First-principles data

amorphous SiO2 with 4.1 OH per nm², full inhibitor layer of 3-hexyne (bound by hexyne + H* → C6H11*), 1.45 nm² cell, 3.4 molecules per nm²
functional: ωB97M-V//r²SCAN+rVV10
remark: r2SCAN+rVV10 missed its lab check on layers' densities and losses; one patch of a glass that a learned potential made; the layer with a gap isn't in its best packing; the slab has a lower form; this layer may not form
reaction energy of putting back the most weakly held molecule: -1.54 eV

the Σ9 (552)/(-1-12)[1-10] asymmetric tilt grain boundary in CsCl-type IrAl
functional: PBEsol + Landauer transport
remark: the same calculation in r2SCAN missed its lab check on pure metals' clean boundaries; may not be converged
RA: 9.86 fΩ m²
R̄: 76.3 %
areal Landauer conductance: 0.07736 ×10¹⁵ S/m²

adsorbate-free Rh (111) facet, Cl atom (in Cl5W; bonded to W, and to 2 Rh of the surface) of reacted WCl6 (split into Cl5W (on Rh) and Cl (on Rh)), surface coverage 1.01 nm⁻²
functional: r²SCAN ΔSCF on r²SCAN+rVV10 geometries
remark: not checked against measurements; other products may be lower
Cl 2p3/2 BE shift (after adding the work function of the surface without adsorbates, reference: Cl attached to W in WCl₆ vapor): -2.01 eV
Cl 2p3/2 initial-state shift vs. W-bound Cl in WCl₆(g), adsorbate-free surface work function added: 0.50 eV
electronic relaxation part of the work-function-corrected chlorine 2p3/2 XPS shift vs. Cl attached to W in WCl₆ vapour (Φ of the adsorbate-free surface added): -2.51 eV

an adlayer of cod on Al-terminated θ-CuAl2(001), 1.46 nm² cell, cod: 1,5-cyclooctadiene
functional: rev-vdW-DF2
eΦ at an adsorbate coverage of 0.7 per nm²: 4.06 eV
q_Bader per adsorbate (average, 0.7 nm⁻²): -1.34 e
eΦ at an adsorbate coverage of 2.7 per nm²: 4.12 eV

amorphous In-Ga mixed oxide with a molar In-to-Ga ratio of 1:1, O atom (bonded to 2 In and 2 Ga; 3.43 Å from the defect) at an O vacancy holding one H (charge -1; as H on metal; the missing O was bonded to 3 In and 1 Ga; nearest metals In at 2.0 Å, Ga at 2.1 Å, In at 2.2 Å, In at 2.4 Å and Ga at 3.2 Å)
functional: r²SCAN
remark: not checked against measurements; a learned potential made the glass; it may ionize in a larger cell; metals trap two of the electrons, and in HSE06 such forms are almost never as stable as charge +1; without the cell's charged background, about 0.2 eV higher per unit of positive charge; with the core hole its sign may differ
O 1s BE shift (initial state only) vs. mean O BE of the defect-free film: -0.42 eV
initial-state O 1s core-level binding energy shift relative to the same atom in the defect-free structure: -0.21 eV

SrAu₃In₃ [Pmmn, #59], r2SCAN-optimized geometry with lattice parameters a < b < c
functional: LAK
resistivity–mean free path product for transport along a, constant-λ approximation: 14.2 ×10⁻¹⁶ Ω m²
b-axis ρ₀λ figure of merit in the constant-mean-free-path approximation: 18.4 ×10⁻¹⁶ Ω m²
ρλ along the c axis at constant λ: 25.9 ×10⁻¹⁶ Ω m²
resistivity scaling figure of merit ρλ (constant-λ approximation, from orientation-averaged σ): 18.4 ×10⁻¹⁶ Ω m²

gaseous LaCl3(C2H4)⁺, doublet, cation of: trichloro(ethylene)lanthanum
functional: ωB97X-D3(BJ)
ZPVE: 1.514 eV

beta-Si₃N₄, As substitutional on N (AsN), 3-fold Si-coordinated N site, mean distance 1.73 Å, total magnetic moment 0 μB for q = +2 and 1 μB for q = +1
functional: HSE
remark: one charge is never the lowest (negative U); from an extrapolated curve; such barriers missed their lab check, and real ones can be far lower
classical activation energy for electron capture at charge +2, from the CC diagram: 1.90 eV

clean W(110) surface after addition of 1.2 O/nm², recoil ejection of O from the surface, single recoil event of 7.635 eV, outermost O knocked outward at 0° to the surface normal, 3 O-W bonds to the substrate, 0.85 nm² supercell at 0 K
functional: r²SCAN molecular dynamics
O rise (t = 5.82 fs): 0.54 Å
O rise (t = 12.95 fs): 1.06 Å
O rise (t = 23.22 fs): 1.58 Å
O rise (t = 34.91 fs): 2.02 Å
O rise (t = 52.47 fs): 2.53 Å

antipolar orthorhombic (Pbca) Hf0.5Zr0.5O2 with Ti on 6.25% of the cation sites, clamped to the polar phase's (001) plane at +2% biaxial strain, in its own lowest orientation, one quasi-random Hf15Zr15Ti2O64 cell
functional: r²SCAN
remark: not checked against measurements
total energy difference with respect to the Pca2_1 ferroelectric film: -2.2 meV per formula unit

Si₀.₅Ge₀.₅(100)-2×1 surface with one hydrogen atom bonded to each end of every dimer, SiH2Cl2 adsorbed, 1.22 nm² slab cell, gas phase at 10 Pa
functional: transition-state theory on ωB97M-V//r²SCAN+rVV10
remark: not checked against measurements; one random arrangement of the alloy
log10(θ) at adsorption-desorption equilibrium for the intact molecule, 250 °C, reactions ignored: -8.7

adsorbate-free Ru (0001) facet, C atom (bonded to 3 H and N; one of 8 alike) of intact adsorbed Ta(NMe2)5, surface coverage 0.99 nm⁻²
functional: r²SCAN ΔSCF on r²SCAN+rVV10 geometries
remark: its lab check passed, but had no case like this; at best metastable, as a reacted form is lower
C 1s binding energy (referenced to the Fermi level, calibrated to one measured line): 285.45 eV

gas-phase reaction SiF4(py) → SiF4 + pyridine, py: pyridine
functional: a collision-limit estimate on CCSD(T)//PBE0-D3(BJ)
remark: not checked against measurements; at the collision or kT/h limit
upper-bound log10 k(p→∞) at 200 °C, with k in s⁻¹: 13.0

am-InGaZnO₄, O atom (bonded to 1 In and 2 Ga; 3.85 Å from the defect) at interstitial H (charge -1; as a hydroxyl; nearest metals Ga at 2.7 Å, In at 2.8 Å, In at 2.8 Å, Zn at 2.9 Å and In at 2.9 Å)
functional: HSE06 on r²SCAN geometries
remark: such values missed their lab check; a learned potential made the glass; it may ionize in a larger cell; metals trap two of the electrons, and in HSE06 such forms are almost never as stable as charge +1
¹⁷O QCC (C_Q): 5.64 MHz

4H-SiC [P63mc], vacancy of C next to a vacancy of Si, 4H polytype, charge -1, spin 1/2, on the quasi-cubic site of C and the quasi-cubic site of Si, about Cs symmetry, nucleus: Si with 4 C at 1.80 to 1.92 Å, 4.84 Å from the atom with the most spin, mean of 2 alike
functional: r²SCAN on HSE06 geometries
remark: the isotropic part lacks core polarization
Fermi-contact hyperfine coupling a for silicon-29: 3.75 MHz
axial component b of the ²⁹Si hyperfine tensor (A∥ = a + 2b): -0.68 MHz

exchange reaction RhCl(CO)₂(g) + Al(C₂H₅)₃(g) → Rh(C₂H₅)(CO)₂(g) + Al(C₂H₅)₂Cl(g)
functional: r²SCAN-D4//ωB97X-D3(BJ)
remark: not checked against measurements
reaction enthalpy ΔHr (298 K): -106.1 kJ mol⁻¹

amorphous In-Zn mixed oxide with a molar In-to-Zn ratio of 1:5, O atom (bonded to 4 Zn; 2.96 Å from the defect) at interstitial H (charge -1; as a hydroxyl; nearest metals Zn at 2.4 Å, Zn at 2.4 Å, Zn at 2.6 Å, Zn at 2.8 Å and Zn at 2.9 Å)
functional: HSE06 on r²SCAN geometries
remark: such values missed their lab check; a learned potential made the glass; it may ionize in a larger cell; metals trap two of the electrons, and in HSE06 such forms are almost never as stable as charge +1; includes a lasting rearrangement of the glass; the sign means little, as η is near 1
¹⁷O QCC (C_Q): 1.67 MHz

antiparallel ZrSe₂ homobilayer with the stacking sequence AbC AcB, P = 8 GPa along the layer normal, ABC notation starting at the bottom, uppercase for anion sites
functional: optB86b-vdW
remark: not checked against measurements
absolute VBM position (referenced to the vacuum above): -5.641 eV
conduction-band minimum (CBM) measured from the upper-surface vacuum level: -5.247 eV

polar orthorhombic Pca2₁ Hf₀.₅Zr₀.₅O₂ with an O vacancy at the 180° domain wall on (010), X2^- mode changes sign across the DW, polar layers unshifted (locally Pbca), [001] layered cation ordering, q = +2, O_3c site at (0.25, 0.75, 0.25) in the nonpolar reference cell, 1 defect/53 Å² of DW, DW motion by O shifts across the cation plane
functional: HSE06 on r²SCAN+rVV10 geometries
remark: not checked against measurements; uncorrected for its images' field, which can attract the wall
migration barrier for the domain-wall step through the defect, easier direction: 1.009 eV
activation energy of the single wall step that crosses the defect, taken in the harder direction: 1.113 eV
overall energy barrier for the domain wall to pass the defect, easier direction: 1.177 eV
overall DW propagation barrier across the defect site (harder direction): 1.177 eV

monoclinic HfO₂, S substitutional on O (SO), charge 0, at a 3-fold site of O, C1 symmetry, atom: the defect's S, with 3 Hf and 5 O as neighbours
functional: RPBE at r²SCAN's lattice
Einstein frequency along the stiffest axis (all other atoms fixed): 507 cm-1

[Cu(NH₃)₅]2+ in water, square pyramidal, doublet
functional: ωB97M-V/SMD//B3LYP-D4 with no outer waters
HOMO energy level (E_HOMO): -9.702 eV
orbital energy of the possibly diffuse LUMO: -0.147 eV
implicit solvation energy: -813.2 kJ mol⁻¹
dipole moment about the center of mass: 0.15 D

reaction [Ga(H₂O)₆]³⁺ + CH₂N₅⁻ ⇌ [Ga(CH₃N₅)(OH)(H₂O)₄]²⁺ + H₂O in aqueous solution, ligand, in any protonation state: 5-aminotetrazolate
functional: LC-ωPBE-D3(BJ)/SMD//B3LYP-D4 with no outer waters
remark: the same calculation in ωB97M-V/SMD missed its lab check; the method's mean absolute error on like measurements is 8.8 log units
log10 of the complex formation constant at 25 °C: 16.7

gas-phase electron-impact dissociative ionization SiHFBr₂ + e⁻ → Br⁺ + SiHFBr + 2e⁻
functional: r²SCAN-D4//ωB97X-D3(BJ)
remark: not checked against measurements
Eth (thermochemical, 0 K): 15.80 eV

gaseous InMe(dmp), name: (3-dimethylaminopropyl)(methyl)indium
functional: PBE0-D3(BJ)//ωB97X-D3(BJ)
remark: not checked against measurements
IP_vert: 5.85 eV
AIE: 4.87 eV
vertical electron affinity: 0.24 eV
adiabatic electron affinity (EA_a): 0.79 eV
negative-ion vertical detachment energy: 1.12 eV